rocksalt magnesium selenide (space group Fm-3m), (110) surface, film 3.9 angstroms in thickness
functional: DFT (PBE)
mean distance to the nearest neighbour: 2.518 Å
distance between the film's outermost nuclei: 2.359 Å
shortest distance between two atoms: 2.518 Å

monoclinic MgBe₃O₄ (space group Cm), (010) surface, film 7.1 angstroms in thickness
functional: HSE06@PBE
calculated band gap: 5.56 eV

hexagonal WMo₃Co₄ (space group P-6m2)
functional: DFT-LDA
remark: doubtful
density of states within about 0.4 eV of the Fermi level: 1.180 states/eV per atom
largest spin moment on one atom: 0.396 μB

gallium(III) phosphide, (110) surface, film 17.3 angstroms in thickness
functional: DFT (PBEsol)
surface energy: 0.88 J/m2
observed: surface energy = 1.9 J/m² (zinc-blende, (110) face)

rhombohedral MgZnO₂ (space group R-3m), (10-10) surface, film 5.2 angstroms in thickness
functional: DFT (PBEsol)
ionization energy: 4.07 eV

WMo2S6, neutral Mo-on-W antisite in a sheet, 36-atom cell
functional: GFN1-xTB (tight binding)
calculated widest gap near the Fermi level: 1.409 eV
calculated gap between filled and empty levels: 1.409 eV

magnesia, neutral Mg vacancy, 32-atom host supercell, O-rich regime
functional: SevenNet-0 (machine-learned potential)
defect formation energy: 2.51 eV

trigonal lutetium trifluoride (space group P-3m1), (10-10) surface, film 9.9 angstroms in thickness
functional: HSE06@PBE
calculated smallest direct gap: 9.543 eV

monoclinic NaH₃SeO₅ (space group Cc)
functional: r2SCAN+D4
energy of formation: -1.14 eV/atom

hexagonal LaAgCu (space group P-6m2)
functional: DFT (PBE)
volume: 23.2 Å³/atom

rhombohedral Co₂PtNi₂ (space group R3m), (11-20) surface, film 5.1 angstroms in thickness
functional: DFT (PBEsol)
work function: 4.75 eV

Cd3S2Se (space group Imm2)
functional: DFT-LDA
remark: doubtful: it includes the strain energy of another functional's geometry
energy of formation: -0.61 eV/atom

monoclinic SnGeS₂Se₂ (space group P2/m), nanosheet, N = 3 layers
functional: HSE03
ionization energy: 6.13 eV

tetragonal magnesium chromate (space group I4₁/amd), (110) surface, film 4.7 angstroms in thickness
functional: DFT (r2SCAN)
remark: doubtful
ionization energy: 7.96 eV

rhombohedral aluminium carbide, neutral Cu at an interstitial site, 28 atoms per supercell
functional: PW91
remark: doubtful
net spin moment of the cell: 0.000 μB
largest spin moment on one atom: 0.000 μB

ScInN₂, (11-20)-oriented slab, about 7 Å thick, with gallium in place of the outermost scandium
functional: DFT (PBE)
mean distance to the nearest neighbour: 1.989 Å
height between the outermost atoms: 5.343 Å
distance from a replaced site to the nearest atom of the rest of the film: 1.868 Å

TiSi, (010) film, about 7 Å thick, with C for the outermost Si
functional: AM05
work function: 2.29 eV

LiAlH4 (space group P-43m), (110) surface, 14.2 Å film
functional: hybrid DFT (HSE06)
electron affinity: 2.99 eV

cubic TiNbRu₂ (space group Fm-3m), (110) surface, film 4.4 angstroms in thickness
functional: DFT-LDA
remark: doubtful
density of states within about 0.2 eV of the Fermi level: 0.864 states/eV per atom

rhombohedral WSTe (space group R3m), nanosheet, N = 2 layers
functional: DFT-LDA
cleavage energy: 0.49 J/m2

alpha-Si3N4 (space group P31c)
functional: DFT (PBEsol)
lattice constant a: 7.774 Å
lattice constant c: 5.635 Å
observed: a = 7.75, c = 5.62 Å (α)

tetragonal La₃PTe₂ (space group I4/mmm), (110) surface, film 12.7 angstroms in thickness
functional: MACE-MPA-0 (machine-learned potential)
surface energy: 0.43 J/m2

MnP-type NiSi (space group Pnma), (100) surface, 10.2 Å film
functional: DFT (PBEsol)
surface energy: 2.43 J/m2

trigonal TlIn₃N₄ (space group P3m1), Hg substituting for In (site 2 of 3), 1/12 substitution
functional: PBE+D3
remark: doubtful: it includes the strain energy of another functional's geometry
substitution energy: 3.07 eV